Simulation summary

Task: estimate the DFT-LDA result for InGaAl2O6 (Cm).
Answer: hole mass (harmonic mean over directions) 3.120 m_e

Task: estimate the DFT (PBE) result for YInAlGaO6 (R3).
Answer: hole mass (harmonic mean over directions) 1.876 m_e

Task: estimate the PBE+D3(BJ) result for a 2D sheet of ordered WSe1.5Te0.5 (C2/m) (1-layer).
Answer: hole mass (harmonic mean over directions) 0.475 m_e

Q: What does rVV10 give for a 2D sheet of Cu2SO4 (Fddd) (2 ML)?
A: The hole mass (harmonic mean over directions) is 2.191 m_e.

Q: What does DFT-LDA give for a sheet of Bi2Sb2SeTe5 (Pm) (3 layers)?
A: The hole mass (harmonic mean over directions) is 0.886 m_e.

Q: What does DFT (PBEsol) give for Sn3PtSe8 (R-3m) (remark: doubtful: the gap is so narrow that the bands may be inverted)?
A: The hole mass (harmonic mean over directions) is 0.808 m_e.

Q: What does LAK give for Al6P3As2Sb (C2)?
A: The hole mass (harmonic mean over directions) is 0.326 m_e.

Q: What does DFT (PBEsol) give for Rb2N2O3Se2S (Pm) (remark: doubtful)?
A: The hole mass (harmonic mean over directions) is 2.910 m_e.

Task: estimate the r²SCAN+rVV10 result for a 2D sheet of LuOBiS2 (P4/nmm) (1-layer).
Answer: hole mass (harmonic mean over directions) 0.088 m_e

Task: estimate the DFT (PBE) result for Tl2Ga2SeTeS2 (Pma2).
Answer: hole mass (harmonic mean over directions) 0.456 m_e

Q: What does PBE+D3(BJ) give for ordered In0.5Ga0.5S (R3m)?
A: The hole mass (harmonic mean over directions) is 0.296 m_e, the shear modulus (Hill average) is 18.81 GPa, the Young's modulus (Hill average) is 47.20 GPa, the elastic constant C11 is 89.95 GPa and the elastic constant C12 is 25.77 GPa.

Q: What does DFT (PBE) give for a sheet of BN (P-6m2) (2 layers)?
A: The hole mass (harmonic mean over directions) is 1.131 m_e.

Task: estimate the revTPSS result for a 2D sheet of ordered PbSe0.5S0.5.
Answer: hole mass (harmonic mean over directions) 0.154 m_e

Task: estimate the DFT (PBEsol) result for ordered Ba0.5Sr0.5Hf0.5Ti0.5O3 (Pmmm) (remark: doubtful).
Answer: hole mass (harmonic mean over directions) 1.280 m_e

Task: estimate the r2SCAN meta-GGA result for AlGaV2Se8 (C2) (remark: doubtful).
Answer: hole mass (harmonic mean over directions) 0.560 m_e

Q: What does DFT (PBE) give for Ga2AlBAs4 (Pm)?
A: The hole mass (harmonic mean over directions) is 0.123 m_e, the shear modulus (Hill average) is 48.25 GPa, the Young's modulus (Hill average) is 118.8 GPa, the highest zone-centre vibration of the computed cell is 569.1 cm⁻¹ and the energy of mixing from GaAlAs2 and GaBAs2 in the Pmn21 structure is 41.75 meV/atom.

Q: What does DFT (PBEsol) give for a sheet of PbSO3 (remark: doubtful)?
A: The hole mass (harmonic mean over directions) is 4.526 m_e.

Task: estimate the r2SCAN meta-GGA result for Cs2SnPbI6 (Pmn21) (remark: doubtful).
Answer: hole mass (harmonic mean over directions) 1.273 m_e

Task: estimate the DFT (PBEsol) result for ordered Hf0.75Zr0.25O2 (P1) (remark: doubtful).
Answer: hole mass (harmonic mean over directions) 2.574 m_e

Task: estimate the r²SCAN+rVV10 result for ordered Sn0.5Si0.5O2 (Immm).
Answer: hole mass (harmonic mean over directions) 1.456 m_e

Task: estimate the DFT-LDA result for Zn3SSeTe (Cm) (remark: doubtful).
Answer: hole mass (harmonic mean over directions) 0.202 m_e

Q: What does DFT (PBEsol) give for B6N3AsP2 (P31m)?
A: The hole mass (harmonic mean over directions) is 0.395 m_e.

Q: What does DFT (PBE) give for HfPbSi4N8 (P1)?
A: The hole mass (harmonic mean over directions) is 1.209 m_e, the shear modulus (Hill average) is 88.26 GPa, the Young's modulus (Hill average) is 221.0 GPa, the highest zone-centre vibration of the computed cell is 990.9 cm⁻¹ and the energy of mixing from PbSi2N4 and HfSi2N4 in the Cc structure is 26.17 meV/atom.

Q: What does DFT (PBE) give for ordered Hf0.75Ti0.25O2 (Immm)?
A: The hole mass (harmonic mean over directions) is 2.049 m_e.